Calculations on the product complex of the gas-phase ligand exchange MoOCl3 + AlH(CH3)2 → MoH(O)Cl2 + Al(CH3)2Cl (doublet) with ωB97M-V//ωB97X-D3(BJ) (remark: not checked against measurements) yield an enthalpy at 298 K relative to the separated reactants of -200.9 kJ/mol.

Calculations on an intermediate of the gas-phase ligand exchange Ir(acac)(cod) + BH3 → IrH(cod) + BH2OC(CH3)(CHC(CH3)(O)) (singlet, with both the old and the new bonds; acac: acetylacetonate, cod: 1,5-cyclooctadiene) with ωB97M-V//ωB97X-D3(BJ) (remark: not checked against measurements) yield an enthalpy at 298 K relative to the separated reactants of -87.5 kJ/mol.

With ωB97M-V//ωB97X-D3(BJ), we obtain for the reactant complex of the gas-phase reaction Hf(MeCp)2(CH3)2 + Si(O)(OSiH3)2 → Hf(OSi(CH3)(OSiH3)2)(MeCp)2(CH3) (singlet; second reactant: a molecular model of a silanone, which is an Si=O; surface modeled: silica) (remark: not checked against measurements) an enthalpy at 298 K relative to the separated reactants of -104.5 kJ/mol.

With r²SCAN-D4//ωB97X-D3(BJ), we obtain for the gas-phase reactant complex for MoO2Br2 + SiF(OH)(OSiH3)2 → MoO(OSiF(OSiH3)2)(OH)Br2 (singlet; second reactant: a molecular model of a silanol beside a fluoride; surface modeled: silica) (remark: not checked against measurements) an enthalpy at 298 K relative to the separated reactants of -29.8 kJ/mol.

With r²SCAN-D4//ωB97X-D3(BJ), we obtain for the entrance-channel complex of the gas-phase SiHCl3 + AlCl3 → SiCl4 + AlHCl2 exchange reaction (singlet) (remark: not checked against measurements) an enthalpy at 298 K relative to the separated reactants of -34.8 kJ/mol.

With ωB97M-V//ωB97X-D3(BJ), we obtain for the reactant complex of the gas-phase ligand exchange TaBr5 + SiH3N(CH3)2 → Ta(N(CH3)2)Br4 + SiH3Br (singlet) (remark: not checked against measurements) an enthalpy at 298 K relative to the separated reactants of -77.4 kJ/mol.

Calculations on an intermediate in the oxidative addition reaction Ni(CO)3 + H2 → NiH2(CO)3 in the gas phase (singlet, with both the old and the new bonds) with PBE0-D3(BJ)//ωB97X-D3(BJ) (ωB97X-V for some structures) (remark: not checked against measurements) yield an enthalpy at 298 K relative to the separated reactants of -21.5 kJ/mol.

With ωB97M-V//ωB97X-D3(BJ), we obtain for the reactant complex of the gas-phase ligand exchange Cu(iPr-amd) + BH3 → CuH + BH2N(C(CH3)(NCH(CH3)2))(CH(CH3)2) (singlet; iPr-amd: N,N'-diisopropylacetamidinate) (remark: not checked against measurements) an enthalpy at 298 K relative to the separated reactants of -114.6 kJ/mol.

Calculations on the product complex of the gas-phase ligand exchange NiCp2 + AlCl3 → NiCpCl + AlCpCl2 (triplet) with PBE0-D3(BJ)//ωB97X-D3(BJ) (remark: not checked against measurements) yield an enthalpy at 298 K relative to the separated reactants of -68.5 kJ/mol.

Calculations on an intermediate complex in the ligand exchange TiF4 + AlCl3 → TiClF3 + AlCl2F in the gas phase (singlet, with both the old and the new bonds) with r²SCAN-D4//ωB97X-D3(BJ) (remark: not checked against measurements) yield an enthalpy at 298 K relative to the separated reactants of -83.5 kJ/mol.

With r²SCAN-D4//ωB97X-D3(BJ), we obtain for the reactant complex of the gas-phase reaction HfCp2Cl2 + Si(OH)(NH2)3 → Hf(OSi(NH2)3)CpCl2 + CpH (singlet; second reactant: a molecular model of a silanol on nitride; surface modeled: silicon nitride) (remark: not checked against measurements) an enthalpy at 298 K relative to the separated reactants of -32.3 kJ/mol.

With r²SCAN-D4//ωB97X-D3(BJ) (ωB97X-V for some structures), we obtain for the reactant-side complex on the gas-phase abstraction pathway from RuF5 + H to RuF4 + HF (quintet) (remark: not checked against measurements) an enthalpy at 298 K relative to the separated reactants of -49.0 kJ/mol.

With PBE0-D3(BJ)//ωB97X-D3(BJ), we obtain for the reactant complex of the gas-phase abstraction Pt(MeCp)(CH3)3 + NH2 → Pt(MeCp)(CH2)(CH3)2 + NH3 (doublet) (remark: not checked against measurements) an enthalpy at 298 K relative to the separated reactants of -11.2 kJ/mol.

Calculations on an intermediate complex in the ligand exchange TaCl5 + BH3 → TaHCl4 + BH2Cl in the gas phase (singlet, with both the old and the new bonds) with PW6B95-D3(BJ)//ωB97X-D3(BJ) (remark: not checked against measurements) yield an enthalpy at 298 K relative to the separated reactants of -80.5 kJ/mol.

With PW6B95-D3(BJ)//ωB97X-D3(BJ), we obtain for the reactant complex of the gas-phase ligand exchange WH2Cp2 + Al(CH3)2Cl → WHCp2Cl + AlH(CH3)2 (singlet) (remark: not checked against measurements) an enthalpy at 298 K relative to the separated reactants of -96.9 kJ/mol.

Calculations on the product complex of the gas-phase silylation Ir(EtCp)(cod) + SiH4 → Ir(SiH3)(cod) + EtCpH (singlet; EtCpH: 1-ethylcyclopentadiene, cod: 1,5-cyclooctadiene) with PW6B95-D3(BJ)//ωB97X-D3(BJ) (remark: not checked against measurements) yield an enthalpy at 298 K relative to the separated reactants of -6.7 kJ/mol.